Calculations on the band of the symmetric C-H stretch of CH3 bonded to N (2 modes per cell) at the reacting site after the step SiMe3(NMe2) → SiMe3* + NMe2* on bare Ag(111) (1.2 nm² cell) with rev-vdW-DF2 (remark: not checked against measurements; the product may have lower forms) yield a per-cell infrared absorption intensity for light polarized normal to the surface of 46 km/mol.
With rev-vdW-DF2, we obtain for the band of the bend of CH bonded to two C and two Ta (mixed with the skeletal bend at CH bonded to two C and two Ta; the 9th highest in wavenumber of 9 such; one mode per cell) at the reacting site after the step RuCp2 → Ru(C5H5)* + C5H5* on bare Ta(110) (1.2 nm² cell) (remark: not checked against measurements; the product may have lower forms) a per-cell infrared absorption intensity for light polarized normal to the surface of 0.6 km/mol.
Calculations on the band of the rock of CH3 bonded to Si (the higher in wavenumber of 2 such; 3 modes per cell) at the reacting site after the step O-H* + SiMe3(NMe2) → O-SiMe3* + HNMe2 on hydroxylated m-ZrO₂(-111) with 4.5 bridging OH/nm² (1.3 nm² surface cell) with PBEsol (remark: not checked against measurements; the product may have lower forms; rough, from few k-points) yield an IR intensity per cell summed over both in-plane directions of 360 km/mol.
With PBEsol, we obtain for the band of the bend of CH bonded to two C and Ru (mixed with the C-C stretch of CH bonded to two C and Ru; the highest in wavenumber of 6 such; 2 modes per cell) at the reacting site after the step RuCp2 → Ru(C5H5)* + C5H5* on clean Al(111) (1.1 nm² surface cell) (remark: not checked against measurements; the product may have lower forms) a per-cell infrared absorption intensity for light polarized normal to the surface of 0.0 km/mol.
Calculations on the band of the Si-H stretch of SiH bonded to Ge and two Si (one mode per cell) beside the reacting site before the step SiH3CH3(g) → SiH2CH3* + H* (at two bonded surface atoms (bare Ge and bare Ge)) on (110)-oriented silicon with hydrogen surface termination outside the reaction site (1.3 nm² surface cell) with PBEsol (remark: not checked against measurements; rough, from few k-points) yield an IR intensity per cell summed over both in-plane directions of 60 km/mol.
Calculations on the band of the Si-N stretch of NH2 bonded to Si (2 modes per cell) at the reacting site after the step N-H* + Si(nPr)(OMe)3 → N-Si(nPr)(OMe)2* + MeOH on β-Si3N4(0001) with 6.0 NH2 and 6.0 NH per nm² (1.5 nm² cell) with PBEsol (remark: not checked against measurements; the product may have lower forms) yield a per-cell infrared absorption intensity for light polarized normal to the surface of 22 km/mol.
Calculations on the band of the C-C stretch of CH bonded to two C and Rh (mixed with the bend of CH bonded to two C and Rh; skeletal bend at CH bonded to two C and Rh; the 3rd highest in wavenumber of 3 such; one mode per cell) at the reacting site after the step RuCp2 → Ru(C5H5)* + C5H5* on clean Rh(111) (1.0 nm² surface cell) with r2SCAN+rVV10 (remark: not checked against measurements; the product may have lower forms) yield a per-cell infrared absorption intensity for light polarized normal to the surface of 0.1 km/mol.
Calculations on the band of the Hf-N stretch of N bonded to two C and Hf (mixed with the rock of CH3 bonded to C; one mode per cell) at the reacting site before the step O-Hf(NEtMe)(OH)2* + H2O → O-Hf(OH)3* + HNEtMe (earlier: Hf(NEtMe)4 binds at O-H and loses NEtMe as HNEtMe, then H2O replaces the grafted group's NEtMe with OH, releasing HNEtMe (twice)) on low-cristobalite SiO₂(101) (single-silanol coverage: 4.9 nm⁻²) (1.6 nm² surface cell) with rev-vdW-DF2 (remark: not checked against measurements; less sure, as it couples to atoms that were held) yield a per-cell infrared absorption intensity for light polarized normal to the surface of 9.8 km/mol.
With r2SCAN+rVV10, we obtain for the band of the Si-C stretch of CH3 bonded to Si (mixed with the rock of CH3 bonded to Si; the higher in wavenumber of 2 such; one mode per cell) at the reacting site after the step SiMe3* → SiMe2* + Me* (earlier: SiMe3(NMe2) dissociates at its bond to NMe2) on clean Ru(0001) (1.0 nm² surface cell) (remark: not checked against measurements; the product may have lower forms) a per-cell infrared absorption intensity for light polarized normal to the surface of 1.9 km/mol.
Calculations on the band of the antisymmetric Mo-F stretch of F bonded to Mo (one mode per cell) at the reacting site after the step MoF6 → MoF5* + F* on adsorbate-free α-Al₂O₃(0001) (1.4 nm² surface cell) with PBEsol (remark: not checked against measurements; the product may have lower forms; less sure, as it couples to atoms that were held) yield a per-cell infrared absorption intensity for light polarized normal to the surface of 0.4 km/mol.
Calculations on the band of the O-H stretch of weakly hydrogen-bonded OH bonded to Ga and In (one mode per cell) at the reacting site after the step O-H* + SiH3(NiPr2) → O-SiH3* + HNiPr2 on amorphous InGaZnO4 with 6.9 OH per nm² (1.2 nm² cell) with rev-vdW-DF2 (remark: not checked against measurements; one small patch, and a learned potential made the glass; the product may have lower forms) yield a per-cell infrared absorption intensity for light polarized normal to the surface of 49 km/mol.
Calculations on the band of the antisymmetric N-C stretch of CH3 bonded to N (mixed with the rock of CH3 bonded to N; the lower in wavenumber of 2 such; one mode per cell) at the reacting site before the step SiMe3* → SiMe2* + Me* (earlier: SiMe3(NMe2) dissociates at its bond to NMe2) on clean Ir(111) (1.0 nm² surface cell) with r2SCAN+rVV10 (remark: not checked against measurements) yield a per-cell infrared absorption intensity for light polarized normal to the surface of 0.0 km/mol.
Calculations on the band of the bend of CH bonded to two C and Ru (mixed with the C-C stretch of CH bonded to two C and Ru; the 3rd highest in wavenumber of 6 such; 2 modes per cell) at the reacting site after the step O-H* + RuCp2 → O-Ru(C5H5)* + CpH on hydroxylated monoclinic HfO₂(-111) slab carrying 2.3 bridging and 2.3 terminal OH groups per square nanometer (1.3 nm² surface cell) with PBEsol (remark: not checked against measurements; the product may have lower forms; rough, from few k-points) yield an IR intensity per cell summed over both in-plane directions of 2.9 km/mol.
Calculations on the band of the Si-H stretch of SiH3 bonded to Si (the lower in wavenumber of 2 such; one mode per cell) at the reacting site after the step Si2H6(g) → Si2H5* + H* (at the two atoms of one dimer (bare Si and bare Si)) on adsorbate-free Si₀.₅Ge₀.₅(001)-2×1 (2.5 nm² surface cell) with PBEsol (remark: not checked against measurements; the product may have lower forms) yield a per-cell infrared absorption intensity for light polarized normal to the surface of 11 km/mol.
With r2SCAN+rVV10, we obtain for the band of the symmetric W-O stretch of O bonded to Mo and three W (one mode per cell) at the reacting site after the step MoO2Cl* → MoO2* + Cl* (earlier: MoO2Cl2 dissociates at its bond to Cl) on clean W(110) (1.1 nm² surface cell) (remark: not checked against measurements; other bonds also changed, which the equation doesn't show; the product may have lower forms) a per-cell infrared absorption intensity for light polarized normal to the surface of 1.4 km/mol.
With PBEsol, we obtain for the band of the Ga-O stretch of OH2 bonded to Ga (mixed with the torsion of OH bonded to Ga; 4 modes per cell) on GaN(0001), with OH on three in four of the top Ga atoms and H2O on the rest (1.0 nm² cell) (remark: not checked against measurements; the slab has an unscreened polarization field; another conformer than in r2SCAN+rVV10; rough, from few k-points) an IR intensity per cell summed over both in-plane directions of 200 km/mol.
With PBEsol, we obtain for the band of the antisymmetric C-H stretch of CH3 bonded to N (mixed with the C-H stretch of CH3 bonded to N; the 3rd highest in wavenumber of 3 such; 2 modes per cell) at the reacting site after the step Hf(NMe2)4 → Hf(NMe2)3* + NMe2* on pristine AlN(10-10) (0.9 nm² surface cell) (remark: not checked against measurements; the product may have lower forms; rough, from few k-points) an IR intensity per cell summed over both in-plane directions of 130 km/mol.
With PBEsol, we obtain for the band of the symmetric Hf-N stretch of N bonded to two C and Hf (one mode per cell) at the reacting site after the step O-H* + Hf(NMe2)4 → O-Hf(NMe2)3* + HNMe2 on hydroxyl-terminated MgO(111) (bridging OH, 13.1 nm⁻²) (0.9 nm² surface cell) (remark: not checked against measurements; the product may have lower forms; less sure, as it couples to atoms that were held; rough, from few k-points) an IR intensity per cell summed over both in-plane directions of 47 km/mol.